Crystal  Space group  Case  Functional  Remark  Result
Hg2MgSeTe2  I-4m2  (100) surface, 9.2 Å film  PBEsol+D3(BJ)  -  calculated smallest direct gap 0.836 eV
MnFeAuAl  F$\bar{4}$3m  $\mathrm{Co_{Au}}$, on 1 of 8 sublattice sites  DFT (PBEsol)  -  substitution energy -0.56 eV
Na$_{3}$BS$_{3}$  C2/c  -  DFT (PBEsol)  -  mean electron mass 1.44 m_e
(100) GeO$_{2}$ surface  P4$_{3}$2$_{1}$2  10.0 Å thick layer  PW91  doubtful: it includes the strain energy of another functional's geometry  surface energy 0.50 J/m2